First-principles data

With RPBE + harmonic transition-state theory on rescaled r²SCAN geometries and vibrations, we obtain for P_{i} diffusion in Ir in Fm-3m, No. 225 (remark: not checked against measurements; the small cell strains the interstitial, raising its energy; the small cell strains the saddle, raising its energy; most of the impurity would be trapped at vacancies, so a measured diffusivity would be lower) a log₁₀[D(100 °C)/(m² s⁻¹)] of -35.0, a log₁₀[D(400 °C)/(m² s⁻¹)] of -22.1, a log₁₀[D(800 °C)/(m² s⁻¹)] of -16.2, a diffusion activation energy Q (from the slope of the Arrhenius plot at 400 °C) of 2.14 eV and a log₁₀ of the diffusivity prefactor in m²/s at 400 °C of -6.1.

Calculations on B_{i} diffusion in TaN (tantalum nitride) in P-6m2, No. 187 (at rest B takes a site of N and pushes that atom out, in the slowest direction, along [001]) with RPBE + harmonic transition-state theory on rescaled r²SCAN geometries and vibrations (remark: not checked against measurements; the path seems to pass a lower site, so the real barrier is higher; most of the impurity would be trapped at vacancies, so a measured diffusivity would be lower; reaching this path from the most stable site may cost more) yield a log₁₀[D(100 °C)/(m² s⁻¹)] of -45.3, a log₁₀[D(400 °C)/(m² s⁻¹)] of -28.1, a log₁₀[D(800 °C)/(m² s⁻¹)] of -20.1, a diffusion activation energy Q (from the slope of the Arrhenius plot at 400 °C) of 2.87 eV and a log₁₀ of the diffusivity prefactor in m²/s at 400 °C of -6.6.

Calculations on F_{i} diffusion in Ti-Al compound TiAl in P4/mmm, No. 123 (in the fastest direction, along [001]) with PBEsol + harmonic transition-state theory on rescaled r²SCAN geometries and vibrations (remark: not checked against measurements; run without spin, though r2SCAN would give the crystal moments) yield a log₁₀[D(100 °C)/(m² s⁻¹)] of -14.7, a log₁₀[D(400 °C)/(m² s⁻¹)] of -10.8, a log₁₀[D(800 °C)/(m² s⁻¹)] of -9.0, a diffusion activation energy Q (from the slope of the Arrhenius plot at 400 °C) of 0.64 eV and a log₁₀ of the diffusivity prefactor in m²/s at 400 °C of -6.0.

Calculations on F migration by the interstitial mechanism in Ti in P63/mmc (in the fastest direction, nearly isotropic) with r²SCAN + harmonic transition-state theory (remark: not checked against measurements) yield a log₁₀[D(100 °C)/(m² s⁻¹)] of -26.7, a log₁₀[D(400 °C)/(m² s⁻¹)] of -17.4, a log₁₀[D(800 °C)/(m² s⁻¹)] of -13.1, a diffusion activation energy Q (from the slope of the Arrhenius plot at 400 °C) of 1.56 eV and a log₁₀ of the diffusivity prefactor in m²/s at 400 °C of -5.8.